Relaxed structures from a DFT study of the etch step (*Ge)GeH3 → *GeH + GeH2(g) (GeH2 leaving; once the site has reacted with 2 H2) on Ge(110), with one H on each top Ge atom

They can include metastable forms, forms that only their symmetry keeps from distorting, and reference structures, such as a clean host or a free molecule. Many lattices were held, and may come from another functional. Learned potentials proposed many of the starting structures, and made any amorphous part.

A slab (60 Ge and 28 H atoms), relaxed in r2SCAN+rVV10 with the first 24 atoms held:
88
Lattice="11.9997 0 0 0 11.3135 0 0 0 22.5" pbc="T T F"
H 2 0.518 6
H 6 0.518 6
H 10 0.518 6
H 0 3.724 6
H 4 3.724 6
H 8 3.724 6
H 2 6.175 6
H 6 6.175 6
H 10 6.175 6
H 0 9.381 6
H 4 9.381 6
H 8 9.381 6
Ge 2 1.414 7.253
Ge 6 1.414 7.253
Ge 10 1.414 7.253
Ge 0 2.828 7.253
Ge 4 2.828 7.253
Ge 8 2.828 7.253
Ge 2 7.071 7.253
Ge 6 7.071 7.253
Ge 10 7.071 7.253
Ge 0 8.485 7.253
Ge 4 8.485 7.253
Ge 8 8.485 7.253
Ge 2.009 0.001 9.23
Ge 9.991 0.001 9.23
Ge 0.002 4.233 9.233
Ge 4.008 4.238 9.244
Ge 7.995 4.238 9.244
Ge 1.996 5.649 9.229
Ge 10.006 5.648 9.228
Ge 6.001 5.656 9.236
Ge 0.001 9.92 9.222
Ge 4.007 9.907 9.234
Ge 7.994 9.903 9.235
Ge 6.002 0.019 9.285
Ge 2.01 1.405 11.228
Ge 9.991 1.404 11.229
Ge 0.001 2.802 11.212
Ge 1.97 7.087 11.199
Ge 5.998 7.078 11.219
Ge 10.029 7.089 11.196
Ge 0 8.533 11.22
Ge 3.985 8.471 11.208
Ge 8.011 8.47 11.21
Ge 6.002 1.422 11.336
Ge 3.998 2.832 11.255
Ge 8.005 2.834 11.256
Ge 2.037 0.004 13.231
Ge 9.96 0.004 13.232
Ge 11.996 4.204 13.197
Ge 3.979 4.306 13.201
Ge 8.019 4.309 13.199
Ge 1.954 5.662 13.166
Ge 5.998 5.69 13.223
Ge 10.043 5.666 13.163
Ge 3.989 9.834 13.225
Ge 8.01 9.832 13.227
Ge 0 9.951 13.225
Ge 6.001 11.232 13.318
Ge 2.027 1.448 15.201
Ge 9.965 1.446 15.204
Ge 11.996 2.777 15.179
Ge 1.936 7.044 15.157
Ge 6 7.071 15.238
Ge 10.067 7.051 15.152
Ge 3.94 8.389 15.208
Ge 8.061 8.39 15.212
Ge 0.003 8.502 15.168
Ge 3.706 3.193 15.332
Ge 8.306 3.214 15.339
Ge 5.981 0.112 15.759
H 5.057 2.801 15.923
H 6.956 2.858 15.97
H 6.025 9.928 16.053
H 3.115 4.249 16.28
H 8.941 4.276 16.264
H 4.689 0.606 16.396
H 7.207 0.7 16.443
H 11.996 3.7 16.423
H 1.849 6.161 16.424
H 10.153 6.17 16.42
H 2.04 0.566 16.473
H 9.948 0.563 16.475
H 5.999 6.113 16.458
H 3.799 9.263 16.475
H 8.206 9.265 16.477
H 0 9.369 16.451

A slab (60 Ge and 28 H atoms), relaxed in r2SCAN+rVV10 with the first 24 atoms held:
88
Lattice="11.9997 0 0 0 11.3135 0 0 0 22.5" pbc="T T F"
H 2 0.518 6
H 6 0.518 6
H 10 0.518 6
H 0 3.724 6
H 4 3.724 6
H 8 3.724 6
H 2 6.175 6
H 6 6.175 6
H 10 6.175 6
H 0 9.381 6
H 4 9.381 6
H 8 9.381 6
Ge 2 1.414 7.253
Ge 6 1.414 7.253
Ge 10 1.414 7.253
Ge 0 2.828 7.253
Ge 4 2.828 7.253
Ge 8 2.828 7.253
Ge 2 7.071 7.253
Ge 6 7.071 7.253
Ge 10 7.071 7.253
Ge 0 8.485 7.253
Ge 4 8.485 7.253
Ge 8 8.485 7.253
Ge 2.01 0.013 9.239
Ge 6.001 0.014 9.248
Ge 9.993 0.013 9.24
Ge 0 4.227 9.233
Ge 1.987 5.643 9.229
Ge 6.002 5.644 9.23
Ge 10.013 5.644 9.231
Ge 0.001 9.925 9.222
Ge 4.002 9.903 9.232
Ge 8 9.905 9.231
Ge 4.002 4.238 9.257
Ge 8 4.236 9.259
Ge 2.013 1.436 11.231
Ge 9.993 1.434 11.232
Ge 0.002 2.84 11.246
Ge 6.003 7.049 11.219
Ge 1.957 7.07 11.204
Ge 10.047 7.07 11.207
Ge 3.978 8.427 11.177
Ge 8.028 8.43 11.178
Ge 0.003 8.54 11.223
Ge 6.004 1.415 11.265
Ge 4.008 2.847 11.29
Ge 7.999 2.846 11.292
Ge 6.003 11.123 13.109
Ge 2.062 0.02 13.213
Ge 9.946 0.019 13.215
Ge 1.971 5.698 13.218
Ge 10.034 5.702 13.226
Ge 3.974 9.806 13.16
Ge 8.032 9.806 13.163
Ge 0.004 9.994 13.206
Ge 0.002 4.228 13.264
Ge 3.988 4.306 13.276
Ge 8.019 4.302 13.282
Ge 6.005 5.685 13.252
H 5.996 2.299 15.032
Ge 2.055 1.413 15.218
Ge 9.956 1.41 15.221
Ge 0.005 2.702 15.19
Ge 6.005 7.104 15.228
Ge 1.955 7.154 15.187
Ge 10.058 7.16 15.193
Ge 3.992 8.469 15.196
Ge 8.017 8.47 15.2
Ge 0.008 8.594 15.172
Ge 5.998 0.802 15.28
Ge 3.505 3.343 15.467
Ge 8.497 3.333 15.477
H 4.762 0.429 16.096
H 7.233 0.433 16.1
H 2.518 4.356 16.069
H 9.481 4.356 16.086
H 3.982 9.414 16.421
H 8.023 9.416 16.425
H 0.009 9.482 16.44
H 2.075 0.508 16.472
H 9.941 0.502 16.473
H 7.338 3.246 16.48
H 4.654 3.261 16.471
H 0.004 3.594 16.459
H 6.003 6.185 16.476
H 1.871 6.318 16.483
H 10.14 6.321 16.488

A slab (60 Ge and 28 H atoms), relaxed in r2SCAN+rVV10 with the first 24 atoms held:
88
Lattice="11.9997 0 0 0 11.3135 0 0 0 25" pbc="T T F"
H 2 0.518 6
H 6 0.518 6
H 10 0.518 6
H 0 3.724 6
H 4 3.724 6
H 8 3.724 6
H 2 6.175 6
H 6 6.175 6
H 10 6.175 6
H 0 9.381 6
H 4 9.381 6
H 8 9.381 6
Ge 2 1.414 7.253
Ge 6 1.414 7.253
Ge 10 1.414 7.253
Ge 0 2.828 7.253
Ge 4 2.828 7.253
Ge 8 2.828 7.253
Ge 2 7.071 7.253
Ge 6 7.071 7.253
Ge 10 7.071 7.253
Ge 0 8.485 7.253
Ge 4 8.485 7.253
Ge 8 8.485 7.253
Ge 2.011 0.001 9.231
Ge 9.992 0.002 9.232
Ge 0 4.232 9.232
Ge 4.006 4.236 9.245
Ge 7.992 4.237 9.245
Ge 1.995 5.648 9.229
Ge 10.004 5.647 9.228
Ge 5.999 5.655 9.236
Ge 0.001 9.922 9.221
Ge 4.007 9.902 9.237
Ge 7.997 9.903 9.238
Ge 6.002 0.014 9.285
Ge 2.012 1.402 11.232
Ge 9.99 1.403 11.233
Ge 0.001 2.799 11.214
Ge 1.97 7.089 11.198
Ge 6.002 7.075 11.222
Ge 10.032 7.088 11.197
Ge 0.001 8.538 11.22
Ge 3.988 8.469 11.214
Ge 8.015 8.469 11.214
Ge 6.001 1.417 11.338
Ge 3.998 2.831 11.256
Ge 8.002 2.832 11.256
Ge 2.042 0.005 13.239
Ge 9.962 0.004 13.239
Ge 0.004 4.203 13.198
Ge 3.984 4.304 13.201
Ge 8.025 4.304 13.201
Ge 1.96 5.664 13.168
Ge 6.004 5.686 13.228
Ge 10.049 5.664 13.165
Ge 3.992 9.832 13.232
Ge 8.014 9.83 13.233
Ge 0.002 9.952 13.228
Ge 6.003 11.227 13.323
Ge 2.035 1.449 15.207
Ge 9.971 1.446 15.209
Ge 0.003 2.775 15.178
Ge 1.942 7.045 15.161
Ge 10.077 7.044 15.16
Ge 6.008 7.07 15.24
Ge 3.947 8.389 15.216
Ge 8.071 8.385 15.215
Ge 0.01 8.501 15.169
Ge 3.711 3.199 15.338
Ge 8.311 3.212 15.344
Ge 5.989 0.109 15.765
H 5.064 2.81 15.945
H 6.963 2.856 15.979
H 6.025 9.925 16.06
H 3.107 4.26 16.283
H 8.948 4.275 16.264
H 4.704 0.614 16.407
H 7.222 0.691 16.443
H 0.002 3.698 16.423
H 1.853 6.162 16.427
H 10.166 6.163 16.427
H 2.046 0.567 16.479
H 9.955 0.564 16.481
H 6.003 6.112 16.46
H 3.805 9.263 16.483
H 8.212 9.259 16.482
H 0.008 9.369 16.451

A slab (59 Ge and 26 H atoms), relaxed in r2SCAN+rVV10 with the first 24 atoms held:
85
Lattice="11.9997 0 0 0 11.3135 0 0 0 25" pbc="T T F"
H 2 0.518 6
H 6 0.518 6
H 10 0.518 6
H 0 3.724 6
H 4 3.724 6
H 8 3.724 6
H 2 6.175 6
H 6 6.175 6
H 10 6.175 6
H 0 9.381 6
H 4 9.381 6
H 8 9.381 6
Ge 2 1.414 7.253
Ge 6 1.414 7.253
Ge 10 1.414 7.253
Ge 0 2.828 7.253
Ge 4 2.828 7.253
Ge 8 2.828 7.253
Ge 2 7.071 7.253
Ge 6 7.071 7.253
Ge 10 7.071 7.253
Ge 0 8.485 7.253
Ge 4 8.485 7.253
Ge 8 8.485 7.253
Ge 2.004 0 9.236
Ge 6.003 0.002 9.237
Ge 9.999 0.003 9.237
Ge -0.001 4.24 9.237
Ge 3.999 4.239 9.246
Ge 7.997 4.239 9.246
Ge 1.998 5.654 9.236
Ge 5.998 5.653 9.237
Ge 10 5.654 9.236
Ge 0.001 9.904 9.236
Ge 4.004 9.898 9.239
Ge 8.002 9.898 9.238
Ge 2.001 1.414 11.232
Ge 6.001 1.411 11.237
Ge 9.999 1.416 11.234
Ge 0 2.833 11.239
Ge 1.995 7.068 11.231
Ge 6.001 7.057 11.238
Ge 10.009 7.07 11.229
Ge 0.002 8.494 11.233
Ge 4 8.475 11.23
Ge 8.003 8.475 11.229
Ge 4.001 2.828 11.252
Ge 7.999 2.831 11.253
Ge 0.003 4.243 13.239
Ge 2.002 5.664 13.232
Ge 6.004 5.659 13.249
Ge 10.005 5.668 13.23
Ge 0.001 9.911 13.228
Ge 3.997 9.879 13.227
Ge 8.004 9.877 13.226
Ge 2.012 11.309 13.222
Ge 6.001 11.264 13.189
Ge 9.989 11.309 13.223
Ge 4.004 4.246 13.252
Ge 8.006 4.248 13.254
H 6.004 0.82 14.46
Ge 1.992 1.404 15.206
Ge 10.014 1.407 15.205
Ge 0.004 2.779 15.193
Ge 1.992 7.095 15.212
Ge 6.001 7.087 15.226
Ge 10.014 7.099 15.211
Ge 0.004 8.494 15.207
Ge 3.999 8.47 15.218
Ge 8.004 8.47 15.218
Ge 3.783 3.016 15.346
Ge 8.226 3.022 15.352
H 5.09 2.374 15.829
H 6.919 2.383 15.835
H 3.365 4.055 16.41
H 8.648 4.062 16.415
H 1.981 0.504 16.465
H 10.025 0.507 16.465
H 0.004 3.67 16.461
H 1.968 6.204 16.477
H 6 6.175 16.48
H 10.038 6.206 16.476
H 0.006 9.397 16.465
H 4.001 9.392 16.463
H 8.002 9.394 16.462

A slab (59 Ge and 26 H atoms), relaxed in r2SCAN+rVV10 with the first 24 atoms held:
85
Lattice="11.9997 0 0 0 11.3135 0 0 0 25" pbc="T T F"
H 2 0.518 6
H 6 0.518 6
H 10 0.518 6
H 0 3.724 6
H 4 3.724 6
H 8 3.724 6
H 2 6.175 6
H 6 6.175 6
H 10 6.175 6
H 0 9.381 6
H 4 9.381 6
H 8 9.381 6
Ge 2 1.414 7.253
Ge 6 1.414 7.253
Ge 10 1.414 7.253
Ge 0 2.828 7.253
Ge 4 2.828 7.253
Ge 8 2.828 7.253
Ge 2 7.071 7.253
Ge 6 7.071 7.253
Ge 10 7.071 7.253
Ge 0 8.485 7.253
Ge 4 8.485 7.253
Ge 8 8.485 7.253
Ge 2.004 0 9.235
Ge 6.003 0 9.235
Ge 10.001 0.001 9.236
Ge 0 4.24 9.236
Ge 4.001 4.242 9.243
Ge 7.999 4.242 9.243
Ge 1.998 5.654 9.235
Ge 6 5.654 9.236
Ge 10.002 5.654 9.236
Ge 0.002 9.902 9.235
Ge 4.003 9.898 9.237
Ge 8.003 9.898 9.237
Ge 2.002 1.416 11.23
Ge 6.001 1.414 11.23
Ge 10.003 1.416 11.231
Ge 0.002 2.834 11.237
Ge 4.001 2.83 11.248
Ge 8.001 2.829 11.247
Ge 1.996 7.066 11.229
Ge 6.004 7.058 11.236
Ge 10.012 7.066 11.23
Ge 0.004 8.492 11.231
Ge 4.001 8.473 11.226
Ge 8.007 8.473 11.226
Ge 0.005 4.238 13.242
Ge 4.005 4.247 13.247
Ge 8.007 4.246 13.247
Ge 2.002 5.663 13.231
Ge 6.006 5.657 13.244
Ge 10.008 5.663 13.231
Ge 0.004 9.91 13.223
Ge 3.999 9.882 13.216
Ge 8.006 9.879 13.218
Ge 2.014 11.311 13.217
Ge 6.003 11.265 13.18
Ge 9.992 11.309 13.217
H 6.002 0.82 14.453
Ge 1.997 1.402 15.202
Ge 10.014 1.401 15.201
Ge 0.005 2.771 15.195
Ge 2 7.1 15.207
Ge 6.007 7.09 15.216
Ge 10.016 7.1 15.208
Ge 0.008 8.492 15.2
Ge 4.007 8.476 15.205
Ge 8.008 8.474 15.208
Ge 3.784 3.018 15.34
Ge 8.23 3.02 15.342
H 5.088 2.377 15.831
H 6.925 2.384 15.838
H 3.359 4.059 16.399
H 8.661 4.062 16.397
H 4.01 9.4 16.448
H 1.992 0.5 16.46
H 10.018 0.5 16.459
H 0.003 3.662 16.463
H 1.98 6.212 16.475
H 6.004 6.182 16.472
H 10.035 6.213 16.476
H 0.008 9.396 16.458
H 8.002 9.399 16.45
